Calculated properties

When Y3Mg3PdZn2 (space group P-62m, #189) is calculated with r²SCAN, the Vzz(Y) is -2.96 ×10²¹ V/m², the electric field gradient asymmetry η at the yttrium nucleus is 0.81, the Vzz(Mg) is 0.28 ×10²¹ V/m², the electric field gradient asymmetry η at the magnesium nucleus is 0.76, the absolute value of eQV_zz/h at the magnesium nucleus is 1.36 MHz and the highest ν_NQR(Mg) is 0.374 MHz.
When C8H7NS (space group P21) is calculated with r²SCAN+rVV10, the Vzz(N) is -7.10 ×10²¹ V/m², the electric field gradient asymmetry η at the nitrogen nucleus is 0.65, the absolute value of eQV_zz/h at the nitrogen nucleus is 3.51 MHz, the highest ν_NQR(N) is 3.20 MHz, the Vzz(S) is -25.2 ×10²¹ V/m² and the electric field gradient asymmetry η at the sulfur nucleus is 0.79.
When K2CaZr(C2O4)4·8H2O (space group I-4, #82) is calculated with r²SCAN+rVV10, the Vzz(Ca) is 0.76 ×10²¹ V/m², the electric field gradient asymmetry η at the calcium nucleus is 0.00, the absolute value of eQV_zz/h at the calcium nucleus is 0.748 MHz, the highest ν_NQR(Ca) is 0.160 MHz, the Vzz(Zr) is -1.33 ×10²¹ V/m² and the electric field gradient asymmetry η at the zirconium nucleus is 0.00.
We ran r²SCAN on jadarite NaLiHSiB3O8 and found that its Vzz(Si) is 0.30 ×10²¹ V/m² and its electric field gradient asymmetry η at the silicon nucleus is 0.53.
We ran r²SCAN+rVV10 on GeSe2F5 (space group C2/m, #12) and found that its Vzz(Ge) is 13.3 ×10²¹ V/m², its electric field gradient asymmetry η at the germanium nucleus is 0.49, its absolute value of eQV_zz/h at the germanium nucleus is 62.9 MHz, its highest ν_NQR(Ge) is 10.3 MHz, its Vzz(Se) is -39.7 ×10²¹ V/m² and its electric field gradient asymmetry η at the selenium nucleus is 0.54.
When Sc5Co4Al (space group P4/mmm, #123) is calculated with r²SCAN, the Vzz(Al) is -1.03 ×10²¹ V/m², the electric field gradient asymmetry η at the aluminum nucleus is 0.00, the absolute value of eQV_zz/h at the aluminum nucleus is 3.65 MHz and the highest ν_NQR(Al) is 1.09 MHz.
We ran r²SCAN on RaMg2(AsO4)2 (space group R-3, #148) and found that its Vzz(Ra) is 27.1 ×10²¹ V/m², its electric field gradient asymmetry η at the radium nucleus is 0.00, its Vzz(Mg) is -0.133 ×10²¹ V/m², its electric field gradient asymmetry η at the magnesium nucleus is 0.00, its absolute value of eQV_zz/h at the magnesium nucleus is 0.638 MHz and its highest ν_NQR(Mg) is 0.191 MHz.
When La3Se2S (space group P-3m1, #164) is calculated with r²SCAN+rVV10, the Vzz(Se) is 0.25 ×10²¹ V/m², the electric field gradient asymmetry η at the selenium nucleus is 0.00, the Vzz(S) is -0.26 ×10²¹ V/m², the electric field gradient asymmetry η at the sulfur nucleus is 0.00, the absolute value of eQV_zz/h at the sulfur nucleus is 0.441 MHz and the highest ν_NQR(S) is 0.221 MHz.